HSE06 gives the complex formed by a Ba-for-Hf substitution and a Sr-for-Hf substitution (Ba$_\text{Hf}$–Sr$_\text{Hf}$) in monoclinic hafnium(IV) oxide (remark: the host may rearrange around Ba_Hf–Sr_Hf(0); the host may rearrange around Ba_Hf(0); the host may rearrange around Sr_Hf(0)) a complex binding energy (energy released on pairing) for neutral defects of 1.79 eV.